compound, space group, theory, result
orthorhombic AgPd2P2O8, Fddd, DFT-HSE06, calculated least direct gap 0.14 eV
tetragonal ZnAg2Pt5, I4/mmm, DFT-r2SCAN, elastic constant (C11) 246 GPa; elastic constant (C12) 177 GPa; elastic constant (C13) 169 GPa; elastic constant (C33) 240 GPa; elastic constant (C44) 76.1 GPa; elastic constant (C66) 73.3 GPa
orthorhombic AuCu2, Cmcm, DFT-r2SCAN, shear modulus 41.0 GPa; Young's modulus 113 GPa; Poisson ratio 0.38; density 13.2 g/cm³; hydrostatic bulk modulus 159 GPa; universal anisotropy index 1.4
orthorhombic Ba2As2S5, Pca21, r2SCAN+rVV10, gap slope with pressure -63.5 meV/GPa; calculated gap slope with log volume 1.97 eV; calculated least direct gap slope with log volume 1.97 eV; hydrostatic bulk modulus 31.0 GPa
monoclinic RuCoRbCl6, C2, r2SCAN+U+rVV10, formation energy -1.17 eV per atom
Sr3ScV2O9, P-3m1, r2SCAN+U, absorption of a small sphere in water (400 to 700 nm) 3.6 μm²/μm³; absorption of a small sphere in water (700 to 1350 nm) 2.5 μm²/μm³
orthorhombic W3Al2O12, -, DFT-r2SCAN, mean Bader basin volume (Al) 3.2 Å³; mean Bader basin volume (W) 11.9 Å³; mean Bader basin volume (O) 17.3 Å³
Pd7InSn2, I4/mmm, DFT-r2SCAN, unscreened plasma energy of free electrons 5.36 eV; least unscreened plasma energy over polarisations 4.94 eV; plasmonic quality −ε1/ε2 at 633 nm 0.49; sunlight absorbed by an opaque piece 34 %; daylight through a 10 nm film 28 %; width of hyperbolic range 0.00 eV
orthorhombic PdNiZr4, Cmmm, DFT-r2SCAN, reflectance (450 nm) 56 %; reflectance (550 nm) 59 %; reflectance (633 nm) 63 %; reflectance (650 nm) 64 %
tetragonal LaBaRb2F8, I-4m2, DFT-HSE06, calculated least direct gap 0.26 eV
orthorhombic TiKF4, Pnma, r2SCAN+U, "electrons per atom (filled shells, K 3p) 6.0; band centre from the valence band top (filled shells, K 3p) -13.25 eV; electrons per atom (filled shells, Ti 3d) 1.9; band centre from the valence band top (filled shells, Ti 3d) -3.51 eV; electrons per atom (filled shells, F 2p) 5.6; band centre from the valence band top (filled shells, F 2p) -5.55 eV"
orthorhombic Al2GaPt5, Pbam, DFT-r2SCAN, nearest neighbours (Pt–Ga) 2.55 Å; nearest neighbours (Pt–Al) 2.60 Å
double perovskite TaInCa2O6, -, DFT-r2SCAN, bulk over shear modulus 1.95; longitudinal sound speed 6.65 km/s; transverse sound speed 3.67 km/s; mean sound speed 4.09 km/s; Debye temperature 525 K; minimum lattice thermal conductivity 1.4 W/(m K)
hexagonal Bi2CoSc6, P-62m, DFT-r2SCAN, "sizes of spin moments (with spin-orbit coupling, Co) 1.10 μB; net spin moment (with spin-orbit coupling) 3.30 μB per formula unit"
ScPt8, I4/mmm, DFT-r2SCAN, colour CIELAB (L*) 83; colour CIELAB (a*) 1; colour CIELAB (b*) 5; colour CIELAB (C*) 5
tetragonal SnRhPtO6, P42nm, r2SCAN shifted to the HSE06 gap, calculated onset above band gap 0.07 eV; onset of direct absorption at 10 per μm 1.49 eV; direct absorption at 589 nm 9.9 per μm; efficiency of an ideal solar cell 0.5 μm thick by direct absorption 30.2 %
monoclinic AuPtBaSb2, P21/m, r2SCAN+rVV10, states at the Fermi level per eV per atom of its element (Ba 5d) 0.22; states at the Fermi level per eV per atom of its element (Pt 5d) 0.24; states at the Fermi level per eV per atom of its element (Au 5d) 0.095; states at the Fermi level per eV per atom of its element (Sb 5s) 0.033; states at the Fermi level per eV per atom of its element (Sb 5p) 0.37
tetragonal Bi2GaSr, P4/mmm, r2SCAN+rVV10, bulk modulus 43 GPa
trigonal SnBaGe, P3m1, DFT-r2SCAN, field gradient Vzz (Ge) -4.50 ×10²¹ V/m²; field gradient's asymmetry (Ge) 0.00; quadrupole coupling size (Ge) 21.3 MHz; highest NQR line (Ge) 3.55 MHz
Pd2TeSe3, C2/m, r2SCAN+rVV10, plasma frequency 4.14 eV; rms Fermi velocity 5.83 ×10⁵ m/s; resistivity times mean free path 17.6 ×10⁻¹⁶ Ω m²; lowest plasma frequency 3.80 eV; highest plasma frequency 4.38 eV; resistivity times mean free path along best axis 16.0 ×10⁻¹⁶ Ω m²
monoclinic SnFe2MnC, C2/m, DFT-r2SCAN, mean Bader basin volume (Mn) 10.8 Å³; mean Bader basin volume (Fe) 11.2 Å³; mean Bader basin volume (Sn) 20.0 Å³; mean Bader basin volume (C) 10.0 Å³
monoclinic PuURbO6, C2/m, r2SCAN+U, mean Bader basin volume (Rb) 32.6 Å³; mean Bader basin volume (U) 14.3 Å³; mean Bader basin volume (Pu) 14.9 Å³; mean Bader basin volume (O) 17.6 Å³
triclinic RuTlK2Cl6, P-1, r2SCAN+rVV10, hole mass (at 17° from [1−1−1]) 2.4 m_e; hole mass (at 18° from [1−11]) 5.5 m_e
Ba2InPuO6, I4/m, r2SCAN+U, field gradient Vzz (Ba) -5.67 ×10²¹ V/m²; field gradient's asymmetry (Ba) 0.00; quadrupole coupling size (Ba) 32.3 MHz; highest NQR line (Ba) 16.2 MHz; field gradient Vzz (In) 0.56 ×10²¹ V/m²; field gradient's asymmetry (In) 0.00